{"formula": "tetragonal Ba₂TaS₂Se₂", "sg": "I4/mmm, #139", "case": "neutral S_{Se}, 35-site supercell", "xc": "r²SCAN", "N(E) within ~0.4 eV of E_F [states/eV per atom]": 0.371}
{"formula": "orthorhombic PdAgO₃", "sg": "Cmmm, #65", "case": "C_{O} (3-fold site), sublattice concentration 1/18", "xc": "PBEsol", "N(E) within ~0.4 eV of E_F [states/eV per atom]": 0.356}
{"formula": "trigonal Zr₃NiCu₂Al₃", "sg": "P31m, #157", "xc": "N12-SX", "N(E) within ~0.4 eV of E_F [states/eV per atom]": 0.386}
{"formula": "Ta₂GaC MAX phase", "case": "Co_{Ta}, sublattice concentration 1/16", "xc": "HSE06", "N(E) within ~0.4 eV of E_F [states/eV per atom]": 0.283}